nickel disilicide (NiSi₂) in Fm-3m, #225, substitutional Co impurity at the Ni site, 1 of 8 replaced by PET-OMat-S (machine-learned potential) -> energy of substitution -0.61 eV
NbMoCN in P3m1, #156, substitutional Cl impurity at the C site, 1 of 9 replaced by PBE -> energy of substitution 4.27 eV